{"compound": "Ni3Al4", "space_group": "Cm", "method": "DFT (PBEsol)", "average distance from the Ni site to the atoms in its nearest-neighbour shell [Å]": 2.597}
{"compound": "ScRuNi2O6", "space_group": "R3, No. 146", "system": "on the lattice of ScRuFe2O6", "method": "DFT (PBE)", "remark": "doubtful: the result may have an error that comes from the set-up or the analysis", "average distance from the Ni site to the atoms in its nearest-neighbour shell [Å]": 2.051}